Simulation summary

DD-r²SCANH with spin-orbit coupling gives CsGaCl4 (space group Pnma) a bandgap difference (lowest direct − fundamental, DD-r2SCANH) of 0.00 eV.

DD-r²SCANH with spin-orbit coupling predicts that cesium hexafluoroantimonate (CsSbF6) (space group R-3) has a bandgap difference (lowest direct − fundamental, DD-r2SCANH) of 0.15 eV.

DD-r²SCANH with spin-orbit coupling predicts that double perovskite barium yttrium tantalate (space group Fm-3m) has a bandgap difference (lowest direct − fundamental, DD-r2SCANH) of 0.00 eV.

DD-r²SCANH predicts that BeSiN2 (space group Pna21) has a bandgap difference (lowest direct − fundamental, DD-r2SCANH) of 0.19 eV.